DFT results

Ca2Cu3NiAs4 (P-4m2), neutral Cu-on-Ca antisite, 30-atom cell, from the pure elements by LDA (remark: doubtful: it includes the strain energy of another functional's geometry) => formation enthalpy 3.91 eV